| Compound | Case | Method | Remark | Initial-state O 1s binding-energy shift (relative to its element's mean in the defect-free film) [eV] | Initial-state O 1s binding-energy shift (relative to the same atom without the defect) [eV] |
|---|---|---|---|---|---|
| amorphous InGaZnO4 | O atom (bonded to 2 Ga and 1 Zn; 3.87 Å from the defect) at interstitial H (charge -1; as H on metal; nearest metals Zn at 1.7 Å, Zn at 1.7 Å, Ga at 2.8 Å, Zn at 3.4 Å and Ga at 3.5 Å) | r²SCAN | not checked against measurements; a learned potential made the glass; usually not the lowest form at this charge; includes a lasting rearrangement of the glass; without the cell's charged background, about 0.2 eV higher per unit of positive charge; with the core hole its sign may differ | 0.13 | 0.09 |